Calculated properties

bare (100) face of W, one impact of a neutral 25 eV He atom, incident along the normal, on a line that passes 0.70 Å from W at the top and 1.64 Å from W 1.5 Å below the top, slab at 0 K, depths below the host's highest atom, negative above it by r²SCAN molecular dynamics (remark: one trajectory, not a mean) => potential energy change ΔV at 10.8 fs along the trajectory 3.80 eV, potential energy change ΔV at 12.8 fs along the trajectory 2.66 eV, potential energy change ΔV at 19 fs along the trajectory 2.61 eV, potential energy change ΔV at 25 fs along the trajectory 2.02 eV, potential energy change ΔV at 31.1 fs along the trajectory 0.76 eV, potential energy change ΔV at 36.9 fs along the trajectory 0.47 eV
Si0.5Ge0.5(100)-(2×1):Cl surface with one Cl bonded to each dimer atom, one impact of a neutral 25 eV Ar atom, incident along the normal, on a line that passes 1.58 Å from Cl 1.9 Å above the top and 1.82 Å from Si 2.5 Å below the top, slab at 0 K, depths below the host's highest atom, negative above it by r²SCAN molecular dynamics (remark: the total energy wasn't well conserved; one trajectory, not a mean) => potential energy change ΔV at 33.3 fs along the trajectory 6.38 eV, potential energy change ΔV at 41.2 fs along the trajectory 3.81 eV, potential energy change ΔV at 85.5 fs along the trajectory 14.30 eV, potential energy change ΔV at 190.2 fs along the trajectory 14.44 eV, potential energy change ΔV at 271.2 fs along the trajectory 10.57 eV, potential energy change ΔV at 352.2 fs along the trajectory 11.52 eV
adsorbate-free GaP(110), recoil ejection of P from the surface, kick along the outward normal to the P atom, which has 3 P-Ga bonds to the surface and lies 0.01 Å below the highest atom, 1.25 nm² cell at 0 K, one trajectory after a recoil of 8.15 eV by r²SCAN molecular dynamics => potential energy change ΔV at 7.69 fs along the trajectory 0.87 eV, potential energy change ΔV at 16.18 fs along the trajectory 2.70 eV, potential energy change ΔV at 24.52 fs along the trajectory 4.16 eV, potential energy change ΔV at 36.72 fs along the trajectory 5.21 eV, potential energy change ΔV at 51.26 fs along the trajectory 5.77 eV, potential energy change ΔV at 70.74 fs along the trajectory 6.03 eV
(100) face of silicon, 2×1 reconstructed and covered with one hydrogen per dimer atom, after 0.8 hydrogen atoms per square nanometer are swapped for chlorine, recoil ejection of SiCl from the surface, kick along the outward normal to the group SiCl as a whole, which has 3 Si-Si bonds to the surface and whose Si lies 1.94 Å below the highest atom, 1.18 nm² cell at 0 K, one trajectory after a recoil of 9.692 eV by r²SCAN molecular dynamics => potential energy change ΔV at 9.64 fs along the trajectory 0.93 eV, potential energy change ΔV at 20.01 fs along the trajectory 2.66 eV, potential energy change ΔV at 33.35 fs along the trajectory 4.68 eV, potential energy change ΔV at 48.57 fs along the trajectory 5.95 eV, potential energy change ΔV at 66.17 fs along the trajectory 6.70 eV, potential energy change ΔV at 88.17 fs along the trajectory 7.11 eV
bare (111) face of Cu, one impact of a neutral 5 eV F atom, incident along the normal, aimed at a point 0.1 Å from the highest Cu atom, on a line that passes 0.10 Å from Cu at the top and 1.36 Å from Cu 2.1 Å below the top, slab at 0 K, depths below the host's highest atom, negative above it by r²SCAN molecular dynamics (remark: the total energy wasn't well conserved; one trajectory, not a mean) => potential energy change ΔV at 54.6 fs along the trajectory 1.21 eV, potential energy change ΔV at 70.7 fs along the trajectory 1.24 eV, potential energy change ΔV at 113.4 fs along the trajectory 2.78 eV
initially bare TiN(100), then modified (N replaced by O: 5.6 per nm²), recoil ejection of O from the surface, kick along the outward normal to the O atom, which has 5 O-Ti bonds to the surface and lies 0.16 Å below the highest atom, 0.71 nm² cell at 0 K, one trajectory after a recoil of 9.549 eV by r²SCAN molecular dynamics => potential energy change ΔV at 5.07 fs along the trajectory 0.50 eV, potential energy change ΔV at 10.37 fs along the trajectory 1.71 eV, potential energy change ΔV at 15.19 fs along the trajectory 3.08 eV, potential energy change ΔV at 21.84 fs along the trajectory 4.86 eV, potential energy change ΔV at 29.98 fs along the trajectory 6.32 eV, potential energy change ΔV at 38.12 fs along the trajectory 7.23 eV
bare Ru(0001), one impact of a neutral 15 eV Ar atom, incident along the normal, aimed at a point 0.1 Å from the highest Ru atom, on a line that passes 0.10 Å from Ru at the top and 1.48 Å from Ru 2.0 Å below the top, slab at 0 K, depths below the host's highest atom, negative above it by r²SCAN molecular dynamics (remark: one trajectory, not a mean) => potential energy change ΔV at 68.9 fs along the trajectory 5.56 eV, potential energy change ΔV at 82.5 fs along the trajectory 5.90 eV, potential energy change ΔV at 125.5 fs along the trajectory 7.01 eV
rearranged form of amorphous Si3N4 with F and NH, one impact of a neutral 25 eV Ar atom, incident along the normal, on a line that passes 0.33 Å from H 1.0 Å below the top and 0.78 Å from N 1.8 Å below the top, slab at 0 K, depths below the host's highest atom, negative above it by r²SCAN molecular dynamics (remark: the total energy wasn't well conserved; one trajectory, not a mean; a learned potential made the glass) => potential energy change ΔV at 1.2 fs along the trajectory -0.03 eV, potential energy change ΔV at 7.1 fs along the trajectory 0.07 eV, potential energy change ΔV at 13 fs along the trajectory 1.10 eV, potential energy change ΔV at 19.1 fs along the trajectory 4.98 eV, potential energy change ΔV at 23.4 fs along the trajectory 8.05 eV, potential energy change ΔV at 26.9 fs along the trajectory 9.16 eV
fluorinated monoclinic HfO2(-111), with 18.3 F per nm², one impact of a neutral 50 eV Ar atom, incident along the normal, on a line that passes 1.14 Å from F 1.0 Å above the top and 1.30 Å from Hf 0.5 Å below the top, slab at 0 K, depths below the host's highest atom, negative above it by r²SCAN molecular dynamics (remark: one trajectory, not a mean) => potential energy change ΔV at 0.6 fs along the trajectory -0.02 eV, potential energy change ΔV at 4.6 fs along the trajectory 0.07 eV, potential energy change ΔV at 8.7 fs along the trajectory 0.99 eV, potential energy change ΔV at 12.9 fs along the trajectory 5.47 eV, potential energy change ΔV at 17.4 fs along the trajectory 9.30 eV, potential energy change ΔV at 22.4 fs along the trajectory 11.45 eV
Ge(100)-(2×1), with one SH and one H on each dimer, and every SH on the same side of the row, recoil ejection of Ge(SH) from the surface, kick along the outward normal to the group Ge(SH) as a whole, which has 3 Ge-Ge bonds to the surface and whose Ge lies 2.38 Å below the highest atom, 1.28 nm² cell at 0 K, one trajectory after a recoil of 6.926 eV by r²SCAN molecular dynamics => potential energy change ΔV at 173.52 fs along the trajectory 5.31 eV, potential energy change ΔV at 219.72 fs along the trajectory 5.44 eV
bare Pt(111), one impact of a neutral 14.3 eV Xe atom, incident at 45° from the normal, on a line that passes 0.92 Å from Pt at the top and 1.05 Å from Pt at the top, slab at 0 K, depths below the host's highest atom, negative above it by r²SCAN molecular dynamics (remark: one trajectory, not a mean) => potential energy change ΔV at 289 fs along the trajectory 3.98 eV
graphite(0001), one impact of a neutral 5 eV Ar atom, incident at 60° from the normal, on a line that passes 1.79 Å from C at the top and 1.37 Å from C at the top, slab at 0 K, depths below the host's highest atom, negative above it by r²SCAN molecular dynamics (remark: the total energy wasn't well conserved; one trajectory, not a mean) => potential energy change ΔV at 223.5 fs along the trajectory 0.15 eV
one-layer-thick 2D WSe2, recoil ejection of Se from the surface, kick 25° from the outward normal at a random open azimuth to the Se atom, which has 3 Se-W bonds to the surface and is outermost, 1.51 nm² cell at 0 K, one trajectory after a recoil of 6.472 eV by r²SCAN molecular dynamics => potential energy change ΔV at 244.56 fs along the trajectory 5.58 eV
one-layer-thick 2D MoS2, one impact of a neutral 15 eV Ar atom, incident along the normal, on a line that passes 1.44 Å from S at the top and 1.89 Å from S at the top, slab at 0 K, depths below the host's highest atom, negative above it by r²SCAN molecular dynamics (remark: one trajectory, not a mean) => potential energy change ΔV at 70.3 fs along the trajectory 9.46 eV, potential energy change ΔV at 88.2 fs along the trajectory 7.84 eV, potential energy change ΔV at 101.4 fs along the trajectory 5.95 eV, potential energy change ΔV at 113.9 fs along the trajectory 5.56 eV, potential energy change ΔV at 126.2 fs along the trajectory 5.59 eV, potential energy change ΔV at 170 fs along the trajectory 4.39 eV
α-cristobalite SiO2(101) with 4.9 F per nm², recoil ejection of O from the surface, kick 50° from the outward normal at a random open azimuth to the O atom, which has 2 O-Si bonds to the surface and lies 1.42 Å below the highest atom, 1.63 nm² cell at 0 K, one trajectory after a recoil of 14.05 eV by r²SCAN molecular dynamics => potential energy change ΔV at 136.83 fs along the trajectory 12.26 eV, potential energy change ΔV at 163.83 fs along the trajectory 11.36 eV
bare (110) face of Mo, one impact of a neutral 15 eV Ar atom, incident along the normal, aimed at a point 0.1 Å from the middle of the widest gap between the top atoms, on a line that passes 1.56 Å from Mo at the top and 1.72 Å from Mo at the top, slab at 0 K, depths below the host's highest atom, negative above it by r²SCAN molecular dynamics (remark: one trajectory, not a mean) => potential energy change ΔV at 49.9 fs along the trajectory 10.18 eV, potential energy change ΔV at 77.5 fs along the trajectory 7.58 eV, potential energy change ΔV at 96.1 fs along the trajectory 7.88 eV, potential energy change ΔV at 113.1 fs along the trajectory 8.15 eV, potential energy change ΔV at 129.8 fs along the trajectory 9.04 eV, potential energy change ΔV at 146.4 fs along the trajectory 8.95 eV
bare α-Al2O3(0001), recoil ejection of O from the surface, kick along the outward normal to the O atom, which has 3 O-Al bonds to the surface and lies 0.14 Å below the highest atom, 1.37 nm² cell at 0 K, one trajectory after a recoil of 14.14 eV by r²SCAN molecular dynamics => potential energy change ΔV at 39.6 fs along the trajectory 8.79 eV, potential energy change ΔV at 47.93 fs along the trajectory 9.71 eV, potential energy change ΔV at 58.55 fs along the trajectory 10.52 eV, potential energy change ΔV at 69.98 fs along the trajectory 10.71 eV, potential energy change ΔV at 81.94 fs along the trajectory 10.68 eV